First-principles data

With ωB97M-V/SMD//B3LYP-D4, we obtain for TS-2 of the water attack cleaving the Si–Si bond in SiF3-SiH2OH, a silicon cluster model, in aqueous solution (3 further explicit waters, in pure water, associative path; at this point: Si-Si breaks) a WBI of the Si–Si bond to the leaving group of 0.16, an intrinsic atomic orbital partial charge on the central silicon atom of 2.06 e and an IAO charge on the leaving Si of 0.16 e. With ωB97M-V/SMD//B3LYP-D4, we obtain for the first transition state in the aqueous cleavage of the Si-Si bond of SiH3-SiH3 (a cluster model of silicon) by OH⁻ (2 further explicit waters, etchant at 1 mol/L, associative path; at this point: Si-O forms) a WBI of the Si–Si bond to the leaving group of 1, an intrinsic atomic orbital partial charge on the central silicon atom of 0.44 e, an IAO charge on the leaving Si of 0.38 e and a Wiberg bond order of the Si–O bond being formed of 0.14. Calculations on the first transition state in the aqueous oxidation of the Si-Si bond of SiHF-Si on an edge of a ten-atom cage cut from silicon and capped with H, as on a (100) face (a cluster model of silicon) by H2O2 with HF (3 further explicit waters, etchant at 1 mol/L, its parts already together, multistep oxidation; at this point: Si-O forms and H transfer) with ωB97M-V/SMD//B3LYP-D4 yield a WBI of the Si–Si bond to the leaving group of 0.93, an intrinsic atomic orbital partial charge on the central silicon atom of 0.78 e, an IAO charge on the leaving Si of -0.01 e and a Wiberg bond order of the Si–O bond being formed of 0.29. Calculations on the first transition state in the aqueous cleavage of the Si-Si bond of SiF3-SiH3 (a cluster model of silicon) by acid hydrolysis with H3O⁺ (3 further explicit waters, etchant at 1 mol/L, associative path; at this point: Si-O forms and H transfer) with ωB97M-V/SMD//B3LYP-D4 yield a WBI of the Si–Si bond to the leaving group of 0.91, an intrinsic atomic orbital partial charge on the central silicon atom of 1.67 e, an IAO charge on the leaving Si of 0.31 e and a Wiberg bond order of the Si–O bond being formed of 0.23.